Simulation summary

We ran HSE06-D3(BJ) on r2SCAN+rVV10 geometries on an antiparallel PtS2 homobilayer with the stacking sequence AbC CbA (biaxial strain ε = +4%, site order: bottom to top, uppercase = anion) (remark: not checked against measurements; sensitive to the layer spacing, which this method didn't relax) and found that its E − E(AbC AcB) is 197.90 meV per unit cell.

We ran r2SCAN+rVV10 on antiparallel bilayer HfSe2 halfway between the AbC AcB and AbC BaC stackings (biaxial strain ε = -2%, site order: bottom to top, uppercase = anion) (remark: not checked against measurements) and found that its E − E(AbC AcB) is 12.56 meV per unit cell and its interlayer gap Δz between the interfacial atomic planes is 3.271 Å.